DFT results

With WC, we obtain for the (10-10) surface of Sr3PdSn3Bi2 in P-62m (7.1 Å film) a density of states N(E) averaged over approximately E_F ± 0.2 eV of 0.254 states/eV per atom.
Calculations on the (110) surface of Sc4TiN5 in I4/mmm (4.4 Å film) with r2SCAN yield a specific surface energy of 1.4 J/m².
With r2SCAN, we obtain for a neutral vacancy on the Ge sublattice (site 4 of 4) in Sn₃Ge₄Si₅ in P1, triclinic (24-atom cell) a density of states N(E) averaged over approximately E_F ± 0.4 eV of 0.183 states/eV per atom.
With HSE06, we obtain for Fe₂AgS₃ in P2₁/c, monoclinic a density of states N(E) averaged over approximately E_F ± 0.4 eV of 0.272 states/eV per atom, a DOS spin polarization near E_F of 75.16 % and a largest local magnetic moment (spin contribution) of 2.901 μB.